Formula, Symmetry, Case, Functional, Result
(112)-oriented Co2(CN2)N surface, P-4m2, -, r²SCAN, workfunction 5.3 eV
Cs2MnVSe4, P4222, (001) surface, r²SCAN+rVV10, ionisation energy 1.9 eV
YFeRhGe2, P4/nmm, "double counting: fixed, bands: pbesol, kelvin: 600", PBEsol+DMFT at 600 K with a fixed double counting, "spectral weight on magnetic ions normalised to the total at the poorer edge of the DMFT energy gap, assigned 0 if there is no gap or a broad band sets it 0.00 %"
cubic Laves phase YFe2, -, -, "the calculation of magnetocrystalline anisotropy (cubic symmetry alone, to second order)", "magnetic anisotropy constant K (r²SCAN, self-consistent) 0.00 MJ/m³; MAE per magnetic atom (r2SCAN, self-consistent) 0.000 meV; magnetic anisotropy field μ₀H_K calculated self-consistently with r²SCAN 0.0 T; theoretical maximum BH product from self-consistent r2SCAN calculations 0 kJ/m³; magnetic hardness parameter κ (self-consistent r2SCAN) 0.00"
InV5O12, C2/c, -, r²SCAN+U, shear modulus 53 GPa; E 134 GPa
NaMoSi2O6, C2/c, (110) surface, r²SCAN, specific surface energy 1.3 J m⁻²
BaTi2O4, C2, -, r²SCAN+U, volumetric mass density 4.14 g/cm³; ΔE vs. competing phases 190 meV per atom
(10-10)-oriented La2Pd17 surface, R-3m, -, r²SCAN, specific surface energy 1.5 J m⁻²
Nb4Si3, I4/mcm, -, r²SCAN, net magnetization 0.0 μB per atom
GeNb2O7, P21/c, -, r²SCAN+rVV10, average volume per atom 11 Å³ per atom
Zn2O(CN2), Pmn21, -, r²SCAN+rVV10, net magnetization 0.0 μB per atom
FeSnSe3, P21/m, -, r²SCAN+rVV10, maximum local magnetic moment 3.22 μ_B; magnetization 0.00 T; abs(P(EF)) 0.00 %; ferromagnetic stabilization energy relative to the lowest competing magnetic order -130 meV per magnetic atom
BiSbSe3, P21/m, -, r²SCAN+rVV10, heat of formation -0.3 eV per atom
Mg2(CO3)F2, C2/c, -, r²SCAN+U, heat of formation -2.9 eV per atom
CdSnSb2, P-4m2, -, r²SCAN+rVV10, volumetric mass density 5.72 g/cm³; ΔE vs. competing phases 19 meV per atom; cohesive energy per atom 2.61 eV per atom; N(EF) 0.06 per eV per atom
NaBrO3, R3c, -, AFQMC on cohesion (with the RPA's size correction), atomisation energy per atom calculated with AFQMC 2.76 eV per atom; correlation share of E_coh 77 %
ScAlSiO5, Pmma, -, r²SCAN, heat of formation -3.2 eV per atom
Na2Mg3F8, C2/m, -, HSE, theoretical energy band gap 9.0 eV
LiNiCo2O4, Imma, -, r²SCAN+U, average volume per atom 9 Å³ per atom
SrYO2, P21/m, -, r²SCAN, maximum local magnetic moment 0.10 μ_B; magnetization 0.00 T; abs(P(EF)) 6 %
W2MoN6, I41/amd, -, r²SCAN, volumetric mass density 3.96 g/cm³; ΔE vs. competing phases 223 meV per atom; cohesive energy per atom 5.83 eV per atom
LaBiO4, C2/c, -, r²SCAN, heat of formation -2.2 eV per atom
HfMn, Pm-3m, -, r²SCAN, bulk modulus K 68 GPa
MgMnO2, R-3m, -, HSE, theoretical direct band gap 3.64 eV